{"formula": "monoclinic CsCeSnSe3 (cesium cerium tin selenide)", "sg": "P2_1/m", "xc": "DFT-HSE06", "calculated smallest direct gap [eV]": 1.58}
{"formula": "orthorhombic Na2InF5 (sodium indium fluoride)", "sg": "Cmcm", "xc": "DFT-HSE06", "calculated smallest direct gap [eV]": 6.96, "calculated fundamental gap including spin–orbit effects [eV]": 6.95}